DFT results

Sc2CF2 (space group R-3m); vdW-DF2; electron band mass: 0.72 m0
monoclinic HfSn4SSe9 (space group Cm); r2SCAN+D3(BJ); electron band mass: 0.61 m0
BaCuO4 (space group P-1); HSE12s (remark: doubtful); electron band mass: 2.26 m0
monoclinic CdSn5TeS5 (space group Cm); PBEsol (remark: doubtful: the gap is so narrow that the bands may be inverted); electron band mass: 0.20 m0
monoclinic ordered GaTe0.5S0.5 (space group C2/m), 2D form, 1L; r2SCAN+D3(BJ); electron band mass: 0.22 m0
orthorhombic Cu2SiSeTe2 (space group Cmc2_1); PBEsol+D3 (remark: doubtful: the gap is so narrow that the bands may be inverted); electron band mass: 0.38 m0
monoclinic KAlSeS (space group C2); SCAN; electron band mass: 0.31 m0
monoclinic K2AuBr5 (space group C2/m); r²SCAN (remark: doubtful); electron band mass: 0.26 m0
monoclinic CrPS3Te (space group C2/m), 2D form, 1L; rVV10; electron band mass: 0.50 m0
monoclinic Ga2AlBAs4 (space group Cm); LDA; electron band mass: 0.30 m0
orthorhombic Cs2RuF2I3Br (space group Fmm2); r²SCAN (remark: doubtful); electron band mass: 6.31 m0
orthorhombic LuTaN2O (space group Fmmm); HSE06 (remark: doubtful); electron band mass: 0.37 m0